Calculated properties

compound, space group, case, functional, volume [Å³/atom]
monoclinic VSiF₇, C2/c, -, r2SCAN+U, 12.6
monoclinic CdMgCu₂O₄, C2/m, -, r2SCAN meta-GGA, 10.8
tetragonal Sr₃P₂ (tristrontium diphosphide), I4₁/amd, spin-unpolarized, r2SCAN meta-GGA, 36.2
monoclinic Sb₂SiS₅, P2₁, -, r2SCAN+rVV10, 26.2